Simulation summary

We ran r2SCAN with HSE06 band edges on PdGe on SiGe(110) and found that its electron injection barrier is 0.69 eV and its hole injection barrier is 0.34 eV.
We ran r2SCAN+rVV10 with HSE06 band edges on a c-BN(100)/monoclinic HfSe3(001) heterostructure and found that its VBO (BN − HfSe3) is -0.87 eV and its CBO (BN − HfSe3) is 4.10 eV.